- Sm3NiAl3Si2 [#189], (11-20) facet, NM calculation: r2SCAN surface energy 1.26 J/m²
- Mg2CuZn3 [#212], (310) facet: r2SCAN surface energy 1.23 J/m²
- Pd5Au4In [#65], (100) facet: r2SCAN surface energy 1.36 J/m²
- Ni6IrZn3Ga2 [#1], (001) facet, NM calculation: r2SCAN surface energy 1.63 J/m²
- MgRu2ZnSi2 [#115], (001) facet: r2SCAN surface energy 1.08 J/m²
- Pr2Ru3Ge5 [#128], (001) facet: PBEsol surface energy 1.47 J/m²
- K3VO3(O2) [#8], (010) facet: r2SCAN surface energy 0.40 J/m²
- Mg4ON2 [Fd-3m], (100) surface: r²SCAN+rVV10 surface energy 1.57 J/m²